At the PBEsol level, the neutral rhodium vacancy (V_Rh) in Al2CuGaHf3Rh2 [Cm] (supercell size: 27 atoms) shows a density of states within about 0.4 eV of the Fermi level of 0.387 states/eV per atom.
According to r2SCAN, bismuth replacing tin (Bi_Sn) (next to 2 Ag and 5 Au) in AgAu7In6Sn2 [Pmm2] (1 out of 4) has a density of states within about 0.4 eV of the Fermi level of 0.316 states/eV per atom.
At the PBEsol level, arsenic replacing antimony (As_Sb) in Ca6PdSb2 [P-62m] (1 out of 6) shows a density of states within about 0.4 eV of the Fermi level of 0.592 states/eV per atom.
According to r2SCAN+rVV10, a neutral Se vacancy (next to 3 Ta) in TaWS2Se2 [P3m1] (24-atom cell) has a density of states within about 0.4 eV of the Fermi level of 0.189 states/eV per atom.
At the PBEsol level, Au substituting for Ti in D022 TiAl3 [I4/mmm] (1 in 9) shows a density of states within about 0.4 eV of the Fermi level of 0.451 states/eV per atom.
According to PBEsol, BNi6Sn2 [Fm-3m] has a density of states within about 0.4 eV of the Fermi level of 0.591 states/eV per atom.
At the PBEsol level, Ag3RbSe2 [C2/m] shows a density of states within about 0.4 eV of the Fermi level of 0.118 states/eV per atom.
At the LDA level, silicon replacing zinc (Si_Zn) in NTi2Zn MAX phase (1 out of 8) shows a density of states within about 0.4 eV of the Fermi level of 0.513 states/eV per atom.
According to HSE12, a neutral indium self-interstitial (In_i) in HfInZr6 [P4/mmm] (supercell size: 32 atoms) has a density of states within about 0.4 eV of the Fermi level of 0.767 states/eV per atom.
According to PBEsol, lithium replacing zinc (Li_Zn) in Al3Sc2Zn [Pmm2] (12.5% Li substitution) has a density of states within about 0.4 eV of the Fermi level of 0.514 states/eV per atom.
At the r2SCAN level, a neutral Mg vacancy in MgY2N [P63/mmc] (32-atom cell) shows a density of states within about 0.4 eV of the Fermi level of 0.816 states/eV per atom.
According to HISS, cobalt replacing palladium (Co_Pd) (next to 7 In, 6 Pd and 1 Zn) in In5Pd6Zn [C2/m] (1 out of 12) has a density of states within about 0.4 eV of the Fermi level of 0.237 states/eV per atom, a spin polarisation near the Fermi level of -0.96 % and a largest spin moment on one atom of 1.956 μB.